Computed values

A (110)-oriented surface of B2 EuCd was studied in DFT-r2SCAN, where its r2SCAN-calculated energy of nondissociative adsorption of CH4 equals -0.14 eV. A (112)-oriented surface of Zn3GaO4 (I-42m, No. 121) was studied in DFT-r2SCAN, where its r2SCAN-calculated energy of nondissociative adsorption of CH4 equals -0.08 eV. Within DFT-r2SCAN, a (001)-oriented surface of LuYIr8B8 (P-4m2, No. 115) is found to have a r2SCAN-calculated energy of nondissociative adsorption of CH4 of -0.26 eV. Within DFT-r2SCAN, the (110) surface of Sc12Ni5Al (Immm) is found to have a r2SCAN-calculated energy of nondissociative adsorption of CH4 of -0.24 eV.